First-principles data

Q: What does r2SCAN+U give for MnGaTaO6 (P42nm)?
A: The Mn c-axis RMS displacement at 298 K is 0.048 Å, the u$_{rms}$,⊥c(Mn, 298 K) is 0.055 Å, the Ga c-axis RMS displacement at 298 K is 0.053 Å, the u$_{rms}$,⊥c(Ga, 298 K) is 0.066 Å, the Ta c-axis RMS displacement at 298 K is 0.051 Å and the u$_{rms}$,⊥c(Ta, 298 K) is 0.059 Å.

Q: What does DFT-r2SCAN give for Bi$_{2}$MgSnO$_{6}$ (R3, no. 146)?
A: The O c-axis RMS displacement at 298 K is 0.086 Å and the u$_{rms}$,⊥c(O, 298 K) is 0.089 Å.

Q: What does DFT-r2SCAN give for Mg(ClO$_{4}$)$_{2}$ (P2$_{1}$/c, no. 14)?
A: The rms vibrational amplitude of Mg in the a direction at 298 K is 0.097 Å, the r.m.s. amplitude of vibration of magnesium parallel to the b axis at 298 K is 0.094 Å, the Mg c-axis RMS displacement at 298 K is 0.107 Å, the rms vibrational amplitude of Cl in the a direction at 298 K is 0.099 Å, the r.m.s. amplitude of vibration of chlorine parallel to the b axis at 298 K is 0.097 Å and the Cl c-axis RMS displacement at 298 K is 0.100 Å.

Task: estimate the DFT-r2SCAN result for ZnVO$_{3}$F (P2$_{1}$/m, no. 11).
Answer: rms vibrational amplitude of Zn in the a direction at 298 K 0.118 Å, r.m.s. amplitude of vibration of zinc parallel to the b axis at 298 K 0.097 Å, Zn c-axis RMS displacement at 298 K 0.075 Å, rms vibrational amplitude of V in the a direction at 298 K 0.069 Å, r.m.s. amplitude of vibration of vanadium parallel to the b axis at 298 K 0.060 Å and V c-axis RMS displacement at 298 K 0.070 Å

Task: estimate the r2SCAN+rVV10 result for GaPSe$_{2}$S$_{2}$ (P1, no. 1).
Answer: rms vibrational amplitude of Ga in the a direction at 298 K 0.104 Å, r.m.s. amplitude of vibration of gallium parallel to the b axis at 298 K 0.105 Å, Ga c-axis RMS displacement at 298 K 0.103 Å, rms vibrational amplitude of P in the a direction at 298 K 0.096 Å, r.m.s. amplitude of vibration of phosphorus parallel to the b axis at 298 K 0.096 Å and P c-axis RMS displacement at 298 K 0.091 Å

Task: estimate the r2SCAN+rVV10 result for ordered Mg$_{0.5}$Hg$_{0.5}$Se (Pmn2$_{1}$, no. 31).
Answer: rms vibrational amplitude of Se in the a direction at 298 K 0.139 Å, r.m.s. amplitude of vibration of selenium parallel to the b axis at 298 K 0.137 Å and Se c-axis RMS displacement at 298 K 0.140 Å

Q: What does DFT-r2SCAN give for Cu$_{2}$CdGeSe$_{2}$S$_{2}$ (Fmm2, no. 42)?
A: The rms vibrational amplitude of Cu in the a direction at 298 K is 0.137 Å, the r.m.s. amplitude of vibration of copper parallel to the b axis at 298 K is 0.126 Å, the Cu c-axis RMS displacement at 298 K is 0.137 Å, the rms vibrational amplitude of Cd in the a direction at 298 K is 0.122 Å, the r.m.s. amplitude of vibration of cadmium parallel to the b axis at 298 K is 0.122 Å and the Cd c-axis RMS displacement at 298 K is 0.135 Å.

Task: estimate the DFT-r2SCAN result for SrRuSbO$_{6}$ (P312, no. 149).
Answer: Sr c-axis RMS displacement at 298 K 0.076 Å, u$_{rms}$,⊥c(Sr, 298 K) 0.093 Å, Ru c-axis RMS displacement at 298 K 0.080 Å, u$_{rms}$,⊥c(Ru, 298 K) 0.060 Å, Sb c-axis RMS displacement at 298 K 0.078 Å and u$_{rms}$,⊥c(Sb, 298 K) 0.061 Å

Q: What does r2SCAN+rVV10 give for AgMgInSe$_{3}$ (Cm, no. 8)?
A: The rms vibrational amplitude of In in the a direction at 298 K is 0.133 Å, the r.m.s. amplitude of vibration of indium parallel to the b axis at 298 K is 0.127 Å, the In c-axis RMS displacement at 298 K is 0.134 Å, the rms vibrational amplitude of Se in the a direction at 298 K is 0.134 Å, the r.m.s. amplitude of vibration of selenium parallel to the b axis at 298 K is 0.145 Å and the Se c-axis RMS displacement at 298 K is 0.132 Å.

Q: What does r2SCAN+rVV10 give for Tl$_{3}$AsSe$_{3}$ (R3m, no. 160)?
A: The Tl c-axis RMS displacement at 298 K is 0.234 Å, the u$_{rms}$,⊥c(Tl, 298 K) is 0.174 Å, the As c-axis RMS displacement at 298 K is 0.129 Å, the u$_{rms}$,⊥c(As, 298 K) is 0.148 Å, the Se c-axis RMS displacement at 298 K is 0.221 Å and the u$_{rms}$,⊥c(Se, 298 K) is 0.145 Å.

Task: estimate the DFT-r2SCAN result for RuAsO4 (I41md).
Answer: Ru c-axis RMS displacement at 298 K 0.042 Å, u$_{rms}$,⊥c(Ru, 298 K) 0.048 Å, As c-axis RMS displacement at 298 K 0.046 Å, u$_{rms}$,⊥c(As, 298 K) 0.059 Å, O c-axis RMS displacement at 298 K 0.059 Å and u$_{rms}$,⊥c(O, 298 K) 0.073 Å

Q: What does DFT-r2SCAN give for Cd$_{2}$Si$_{2}$AsP$_{3}$ (C2, no. 5)?
A: The rms vibrational amplitude of As in the a direction at 298 K is 0.099 Å, the r.m.s. amplitude of vibration of arsenic parallel to the b axis at 298 K is 0.085 Å, the As c-axis RMS displacement at 298 K is 0.087 Å, the rms vibrational amplitude of P in the a direction at 298 K is 0.087 Å, the r.m.s. amplitude of vibration of phosphorus parallel to the b axis at 298 K is 0.086 Å and the P c-axis RMS displacement at 298 K is 0.085 Å.